r2SCAN gives Ca₂InS₂Br₃ (space group C2/m, no. 12) a volume per atom of 30.1 Å^3/atom.